{"formula": "Cs2PtF6 (cesium hexafluoroplatinate(IV))", "sg": "P-3m1", "xc": "r2SCAN meta-GGA", "formation energy [eV per atom]": -2.4}
{"formula": "NdPt2H2", "sg": "P6/mmm", "xc": "r2SCAN meta-GGA", "remark": "4f levels left out", "calculated band gap [eV]": 0.0}